Simulation summary

Q: What does PBEsol give for InAl4Sb5 (space group R3m) (remark: doubtful: two programs disagree under PBEsol)?
A: The electron effective mass is 0.16 m_e.

Task: estimate the PBEsol result for GeSi2O6 (space group C2) (biaxially strained by +0.8% in the (100) plane).
Answer: electron effective mass 0.52 m_e

Q: What does LDA give for CdZnAl4O8 (space group F-43m) (under uniaxial strain of +4.5% in the [110] direction, other dimensions fixed)?
A: The electron effective mass is 0.29 m_e.

Task: estimate the PBE+D3(BJ) result for LiInPI (space group R3m) (in the unit cell of LiInPBr).
Answer: electron effective mass 0.38 m_e

Q: What does PBEsol give for GaNbO4 (gallium niobate) (space group Pmc21) (under +0.75% shear between [100] and [010]) (remark: doubtful)?
A: The electron effective mass is 2.38 m_e.

Task: estimate the PBEsol result for CaMgNH (space group I41md).
Answer: electron effective mass 0.72 m_e

Task: estimate the GLLB-SC result for zinc-blende AlAs (space group F-43m) (-1.6% biaxial strain in the (110) plane) (remark: doubtful: the result may have an error that comes from the set-up or the analysis).
Answer: electron effective mass 0.33 m_e
Measurements on unstrained AlAs (F-43m) find an electron mass of 0.35 m_e (density-of-states, approximate).

Task: estimate the vdW-DF-cx result for Al2Ga2SbAs3 (space group Pm).
Answer: electron effective mass 0.08 m_e